We ran r2SCAN+U+rVV10 on monoclinic TlMoOI4 in C2, monoclinic and found that its electron mass parallel to the b-axis is 1.6 mₑ, its electron effective mass m_e* at 23° to [101] is 6.0 mₑ and its electron effective mass m_e* at 9° to [10−1] is 50 mₑ.
When trigonal LiBiMnBr6 in P-31c, trigonal is calculated with r2SCAN+U+rVV10, the in-plane (ab) electron effective mass is 0.74 mₑ and the m_e* along c is 15 mₑ.
When monoclinic Na3ScTi2Se6 in C2/m, monoclinic is calculated with r²SCAN, the electron mass parallel to the b-axis is 0.62 mₑ, the electron effective mass m_e* at 2° to [101] is 1.1 mₑ and the electron effective mass m_e* at 3° to [10−1] is 10 mₑ.
We ran r2SCAN+U+rVV10 on triclinic MgV6O5F19 in P1, triclinic and found that its effective electron mass along a direction 2° from [010] is 12 mₑ.
When monoclinic Rb2TlF3 in C2/m, monoclinic is calculated with r²SCAN, the conduction-band effective mass at 5° from the a axis is 0.71 mₑ, the electron mass parallel to the b-axis is 0.74 mₑ and the electron effective mass along a direction 5° from the reciprocal axis c* is 0.79 mₑ.
We ran r²SCAN on orthorhombic AcAmZr2O7 in Imma, orthorhombic and found that its electron mass parallel to the b-axis is 12 mₑ and its a-axis electron effective mass is 17 mₑ.
When monoclinic LiLa2NpS6 in P2_1/c, monoclinic is calculated with r²SCAN, the conduction-band effective mass at 14° from the c axis is 3.7 mₑ, the electron mass parallel to the b-axis is 6.5 mₑ and the effective mass of electrons at an angle of 14° to the normal of the (100) plane is 17 mₑ.
We ran r2SCAN+rVV10 on orthorhombic C7H8ClNOZn in P2_12_12_1, orthorhombic and found that its electron mass parallel to the b-axis is 3.4 mₑ, its a-axis electron effective mass is 3.6 mₑ and its m_e* along c is 5.2 mₑ.
We ran r2SCAN+rVV10 on triclinic C6H6CdINO3 in P-1, triclinic and found that its effective electron mass along a direction 5° from [010] is 4.0 mₑ and its effective mass of electrons at an angle of 13° to the normal of the (100) plane is 5.8 mₑ.
When orthorhombic Ag2MnGeSe4 in Pmn2_1, orthorhombic is calculated with r2SCAN+rVV10, the a-axis electron effective mass is 0.18 mₑ, the m_e* along c is 0.20 mₑ and the electron mass parallel to the b-axis is 0.22 mₑ.
When MnGeO2 in P21 is calculated with r2SCAN+U+rVV10, the conduction-band effective mass at 2° from the a axis is 0.32 mₑ, the electron effective mass along a direction 2° from the reciprocal axis c* is 2.3 mₑ and the electron mass parallel to the b-axis is 2.5 mₑ.
We ran r²SCAN on tetragonal LaTaO4 in I4_1/a, tetragonal and found that its in-plane (ab) electron effective mass is 2.4 mₑ and its m_e* along c is 16 mₑ.
We ran r2SCAN+rVV10 on triclinic C12H16O4 in P-1, triclinic and found that its electron effective mass m_e* at 12° to [1−11] is 1.4 mₑ, its effective electron mass along a direction 5° from [010] is 4.5 mₑ and its electron effective mass m_e* at 7° to [10−1] is 8.5 mₑ.
When monoclinic RbTlAgCl6 in C2, monoclinic is calculated with r2SCAN+rVV10, the electron effective mass m_e* at 5° to [101] is 9.7 mₑ, the electron mass parallel to the b-axis is 11 mₑ and the electron effective mass m_e* at 6° to [10−1] is 49 mₑ.
When orthorhombic Ca2SnTe3 in Immm, orthorhombic is calculated with r2SCAN+rVV10, the electron mass parallel to the b-axis is 0.049 mₑ, the a-axis electron effective mass is 1.7 mₑ and the m_e* along c is 7.9 mₑ.
When monoclinic Sr2ErMoO6 in P2_1/c, monoclinic is calculated with r2SCAN+U, the electron mass parallel to the b-axis is 0.68 mₑ, the a-axis electron effective mass is 0.75 mₑ and the effective mass of electrons along the ab-plane normal is 12 mₑ.
When orthorhombic Mn2O3F in Cmcm, orthorhombic is calculated with r2SCAN+U, the a-axis electron effective mass is 0.37 mₑ, the electron mass parallel to the b-axis is 0.44 mₑ and the m_e* along c is 0.84 mₑ.
We ran r²SCAN on tetragonal ZnBeO2 in I-42d, tetragonal and found that its in-plane (ab) electron effective mass is 0.39 mₑ and its m_e* along c is 0.41 mₑ.
When orthorhombic LiI·H2O in Pmma, orthorhombic is calculated with r2SCAN+rVV10, the m_e* along c is 0.36 mₑ, the a-axis electron effective mass is 0.51 mₑ and the electron mass parallel to the b-axis is 0.63 mₑ.
When monoclinic K2PdH2F8 in P2_1/c, monoclinic is calculated with r²SCAN, the electron mass parallel to the b-axis is 9.6 mₑ and the m_e* along c is 10 mₑ.
We ran r2SCAN+U on monoclinic SrMoF5 in C2/c, monoclinic and found that its electron effective mass along a direction 11° from the reciprocal axis c* is 0.96 mₑ, its electron mass parallel to the b-axis is 25 mₑ and its conduction-band effective mass at 11° from the a axis is 36 mₑ.
When orthorhombic ScNbO4 in Cmmm, orthorhombic is calculated with r²SCAN, the m_e* along c is 0.68 mₑ, the electron mass parallel to the b-axis is 0.84 mₑ and the a-axis electron effective mass is 3.5 mₑ.
We ran r2SCAN+rVV10 on monoclinic C8HKN4O2 in P2_1/c, monoclinic and found that its conduction-band effective mass at 2° from the a axis is 2.2 mₑ, its electron effective mass along a direction 2° from the reciprocal axis c* is 8.5 mₑ and its electron mass parallel to the b-axis is 29 mₑ.
When monoclinic CeEr3S6 in P2_1/m, monoclinic is calculated with r²SCAN, the electron mass parallel to the b-axis is 0.46 mₑ, the electron effective mass along a direction 10° from the reciprocal axis c* is 0.92 mₑ and the conduction-band effective mass at 10° from the a axis is 1.6 mₑ.